First-principles data

Ni2SnP [Pnma], (100) surface, ending in Sn over Ni
functional: r²SCAN
tensile surface stress averaged over directions: -0.2 N/m

(101) SrRu₂Ge₂ surface [I4/mmm, No. 139], terminated by a half-occupied layer of Sr over Ru
functional: r²SCAN
tensile surface stress averaged over directions: 1.1 N/m

Cd3SeS2 [Fdd2], (100) surface, ending in Cd3SeS2 over Cd3SeS2
functional: r2SCAN+rVV10
tensile surface stress averaged over directions: 0.2 N/m

YbS2 [P-1], (120) surface, ending in 2 S over 5 S
functional: r²SCAN
tensile surface stress averaged over directions: 1.4 N/m

(001) Pb₂(SO₄)F₂ surface [C2/c, No. 15], terminated by Pb over O
functional: r²SCAN
tensile surface stress averaged over directions: 0.2 N/m

(111) B1 LuSe surface, terminated by a half-occupied layer of Se over Lu
functional: r²SCAN
tensile surface stress averaged over directions: 1.8 N/m

(100) CoAl₃ surface [Pnma, No. 62], terminated by Al over Co
functional: r²SCAN
tensile surface stress averaged over directions: 1.7 N/m

(100) CuCo₂S₄ surface [Fd3̄m, No. 227], terminated by a half-occupied layer of Cu over 2 S
functional: r²SCAN
tensile surface stress averaged over directions: 0.0 N/m

(111) Cu3Au-type PtCu₃ surface, terminated by PtCu₃ over PtCu₃
functional: r²SCAN
tensile surface stress averaged over directions: 2.1 N/m

(100) Zr₅Ge₄ surface [P4₁2₁2, No. 92], terminated by Ge over a half-occupied layer of Zr and Ge
functional: r²SCAN
tensile surface stress averaged over directions: 2.0 N/m

(001) ordered In₀.₅Al₀.₅Bi surface [I4̄2d, No. 122], terminated by a half-occupied layer of Bi over InAl
functional: r2SCAN+rVV10
tensile surface stress averaged over directions: 0.7 N/m

(001) Y₄N₂Te₃ surface [P2₁/c, No. 14], terminated by Te over 2 Te
functional: r2SCAN+rVV10
tensile surface stress averaged over directions: 0.5 N/m

(100) Ca₅Bi₃O surface [I4/mcm, No. 140], terminated by Ca₂Bi over CaBiO
functional: r2SCAN+rVV10
tensile surface stress averaged over directions: 0.5 N/m

(010) LaAsS₃ surface [Pna2₁, No. 33], terminated by S over 2 S
functional: r²SCAN
tensile surface stress averaged over directions: 0.4 N/m

(010) Bi₂InS₄ surface [Pbam, No. 55], terminated by S over Bi
functional: r²SCAN
tensile surface stress averaged over directions: 0.1 N/m

(100) Bi₃ScSe₆ surface [P2₁/m, No. 11], terminated by Bi over Se
functional: r2SCAN+rVV10
tensile surface stress averaged over directions: -1.3 N/m

(010) CuPtPSe₂ surface [Cmc2₁, No. 36], terminated by Cu over Se
functional: r²SCAN
tensile surface stress averaged over directions: -0.5 N/m

Mg2Si [Fm-3m], (331) surface, ending in Mg over Si
functional: r²SCAN
tensile surface stress averaged over directions: 0.4 N/m

LaY5Sb6 [C2/m], (131) surface, ending in LaY5Sb6 over LaY5Sb6
functional: r2SCAN+rVV10
tensile surface stress averaged over directions: 1.1 N/m

(101) TaAgAu surface [P4/nmm, No. 129], terminated by TaAg over 2 Au
functional: r²SCAN
tensile surface stress averaged over directions: 1.7 N/m

CaGaN [P4/nmm], (001) surface, ending in Ca over N
functional: r²SCAN
tensile surface stress averaged over directions: 2.4 N/m

Zr5MnSb3 [P-62m], (10-10) surface, ending in Sb over Sb and 2 Zr
functional: r²SCAN
tensile surface stress averaged over directions: 2.3 N/m

(001) ErB₂C₂ surface [P4/mbm, No. 127], terminated by a half-occupied layer of Er over B₂C₂
functional: r²SCAN
tensile surface stress averaged over directions: 1.4 N/m

(111) vacancy-ordered double perovskite Rb₂PdCl₆ surface, terminated by RbCl₃ over Pd
functional: r2SCAN+rVV10
tensile surface stress averaged over directions: 0.1 N/m